Calculated properties

DFT-r2SCAN gives near-interfacial V_O defect with one S atom added, a-Al2O3 on a-InGa3Zn2O8 (0.7 Å deep in a-Al2O3, measured from interface 1) (remark: one site in one model; shallow levels aren't counted; includes a wider rearrangement of the stack; its depth differs with its charge) a stable charge state q at EF = EV (amorphous InGa3Zn2O8) of 3 e and a defect charge state with the Fermi level at the conduction band edge of amorphous InGa3Zn2O8 of 2 e.